Simulation summary

[GGA-PBE] trigonal C2 Si1 W1 (P3m1), N_{C} (next to 3 Si and 1 W), substituted fraction x = 1/18: electronic DOS in a window of about ±0.4 eV centered on the Fermi energy = 0.334 states/eV per atom
[GGA-PBEsol] orthorhombic B8 La1 Lu1 (Pmc21): electronic DOS in a window of about ±0.4 eV centered on the Fermi energy = 0.123 states/eV per atom
[r²SCAN] Co3NiSi8 (Cmmm), Ge substituting for Si (next to 2 Co and 2 Ni), 6.25% Ge: electronic DOS in a window of about ±0.4 eV centered on the Fermi energy = 0.252 states/eV per atom
[r²SCAN] D022 NbAl3 (I4/mmm), Ge substituting for Al (site 2 of 2), 1 in 27: electronic DOS in a window of about ±0.4 eV centered on the Fermi energy = 0.129 states/eV per atom
[r²SCAN] tetragonal Al1 Hf1 (P4/mmm), Nb_{Hf}, 25% Nb-doped: electronic DOS in a window of about ±0.4 eV centered on the Fermi energy = 0.578 states/eV per atom
[DFT-LDA] TiCl3, Pb substituting for Ti in a sheet, 25% Pb (remark: doubtful): electronic DOS in a window of about ±0.4 eV centered on the Fermi energy = 0.506 states/eV per atom, spin polarization around the Fermi energy = 75.55 %
[PW91] tetragonal Ge2 La1 Mn2 (I4/mmm), neutral V_{La}, 25-atom host supercell: electronic DOS in a window of about ±0.4 eV centered on the Fermi energy = 0.767 states/eV per atom, spin polarization around the Fermi energy = -28.50 %, net magnetic moment of the simulation cell (spin only) = 20.13 μ_B, largest local spin magnetic moment μ_spin = 2.197 μ_B
[WC] trigonal Al2 Si1 (P-3m1), neutral V_{Si}, 27-atom host supercell: electronic DOS in a window of about ±0.4 eV centered on the Fermi energy = 0.416 states/eV per atom
[TPSS] rhombohedral ordered Zr0.5Ti0.5N (R-3m), neutral Zr_{Ti}, 28-atom host supercell: electronic DOS in a window of about ±0.4 eV centered on the Fermi energy = 0.394 states/eV per atom
[GGA-PBEsol] orthorhombic O8 Sn3 W1 (Pmmm), Ga_{Sn} (site 1 of 3), 16.7% Ga-doped: electronic DOS in a window of about ±0.4 eV centered on the Fermi energy = 0.300 states/eV per atom
[PBE+D3(BJ)] Ag3Sb (Pmm2): electronic DOS in a window of about ±0.4 eV centered on the Fermi energy = 0.303 states/eV per atom
[r²SCAN] O1 Sn1, In_{Sn} in a sheet, 5.56% In-doped (remark: doubtful: the average over energy may be far from the value at the Fermi level itself, and can even change the other way): electronic DOS in a window of about ±0.4 eV centered on the Fermi energy = 0.082 states/eV per atom
[GGA-PBEsol] monoclinic C1 Ge1 Si2 (Pm), neutral V_{Ge} (site 2 of 2), 32-atom host supercell: electronic DOS in a window of about ±0.4 eV centered on the Fermi energy = 0.202 states/eV per atom
[PBE+D3(BJ)] cubic S (Pm-3m): electronic DOS in a window of about ±0.4 eV centered on the Fermi energy = 0.486 states/eV per atom
[r²SCAN] eta2-AlCu, Si_{Al} (next to 5 Al and 6 Cu), substituted fraction x = 1/15: electronic DOS in a window of about ±0.4 eV centered on the Fermi energy = 0.205 states/eV per atom
[SCAN] Nb2CAs MAX phase (P63/mmc), N substituting for C, 12.5% N: electronic DOS in a window of about ±0.4 eV centered on the Fermi energy = 0.351 states/eV per atom